First-principles data

compound & symmetry & system & theory & lowest Γ-point phonon frequency excluding acoustic modes (imaginary reported as negative) [cm-1] \\
\hline
InSbSSe₂ & No. 156 & +3% shear strain between [11-20] and [1-100] & HSE06+D3(BJ) & 41.36 \\